Task: estimate the ωB97M-V/SMD//B3LYP-D4 with no outer waters and a literature proton hydration energy result for the aqueous half-reaction [Cu(H2O2)(O2)(H2O)4]⁺ + e⁻ ⇌ [Cu(HO2)2(H2O)3] + H2O (ligand, in any protonation state: peroxide) (remark: this method missed its lab check; the method's mean absolute error on like measurements is 0.49 V; a ligand is largely a radical, so the oxidation state is only formal).
Answer: standard reduction potential vs SHE 0.71 V

Q: What does PBE0-D3(BJ)/SMD//B3LYP-D4 with 12 explicit outer waters give for the aqueous half-reaction [WOF4(OH)]⁻ + H⁺ + e⁻ ⇌ [WOF4(H2O)]⁻ (remark: the method's mean absolute error on like measurements is 0.19 V)?
A: The standard reduction potential vs SHE is -0.15 V.

Q: What does PBE0-D3(BJ)/SMD//B3LYP-D4 with no outer waters give for the one-electron, one-H⁺ reduction of [WF4(OH)(H2O)] to [WF4(H2O)2] in aqueous solution (remark: the same calculation in ωB97M-V/SMD missed its lab check; the method's mean absolute error on like measurements is 0.38 V)?
A: The standard reduction potential vs SHE is -0.34 V.